Calculations on Y2H2BrI3 (space group P-3m1) (P-3m1 order with 20% unlike pairs) with PET-OMAD-S (machine-learned potential) (remark: doubtful: it includes the strain energy of another functional's geometry) yield an energy relative to the P3m1 order with 20% unlike pairs of -0.039 meV/atom.

Calculations on HfWSi₂C₄ (space group P3m1) (P3m1 ordering, 40% unlike pairs) with vdW-DF2 (remark: doubtful: it includes the strain energy of another functional's geometry) yield an energy relative to the P3m1 order with 20% unlike pairs of 71.98 meV/atom.

Calculations on NbMo₂SiC₄ (space group P3m1) (P3m1 ordering, 10% unlike pairs) with mBEEF (remark: doubtful: it includes the strain energy of another functional's geometry) yield an energy relative to the P3m1 order with 20% unlike pairs of 9.609 meV/atom.

With SOGGA11-X, we obtain for MgHg4S5 (space group P63mc) (remark: doubtful: it includes the strain energy of another functional's geometry) an energy relative to the P3m1 order with 20% unlike pairs of 0.137 meV/atom.

Calculations on CdMg₂ZnS₄ (space group P3m1) (P3m1 ordering, 30% unlike pairs) with DFT-HSE06 yield an energy relative to the P3m1 order with 20% unlike pairs of -0.228 meV/atom.

Calculations on Zr₃TiSb₂As₂ (space group P3̄m1) (P3m1 ordering, 5% unlike pairs) with PET-MAD-S 1.6 (machine-learned potential) (remark: doubtful: a label or description may not fit the structure that was computed) yield an energy relative to the P3m1 order with 20% unlike pairs of 3.020 meV/atom.